First-principles data

Q: What does GGA-PBE give for FeMnNi in No. 42 (+1% [100] uniaxial strain)?
A: The D(E) averaged from about 0.4 eV below to about 0.4 eV above EF is 1.326 states/eV per atom, the maximum local spin moment is 2.039 μB, the energy relative to the unstrained structure is 0.570 meV/atom and the uniaxial normal stress (compression negative) is 1.550 GPa.

Task: estimate the GGA-PBEsol result for BaSr2Ru3O9 in No. 123 ((100) in-plane biaxial strain of -1%) (remark: doubtful).
Answer: D(E) averaged from about 0.4 eV below to about 0.4 eV above EF 0.706 states/eV per atom, maximum local spin moment 0.875 μB and energy relative to the unstrained structure 7.885 meV/atom

Task: estimate the LDA result for Ta5WC2N4 in No. 8.
Answer: D(E) averaged from about 0.4 eV below to about 0.4 eV above EF 0.149 states/eV per atom

Task: estimate the rVV10 result for Sn2WMoS8 in No. 25 ((100) in-plane biaxial strain of -3%).
Answer: D(E) averaged from about 0.4 eV below to about 0.4 eV above EF 0.350 states/eV per atom, energy relative to the unstrained structure 10.82 meV/atom and mean biaxial stress (tension positive) -2.997 GPa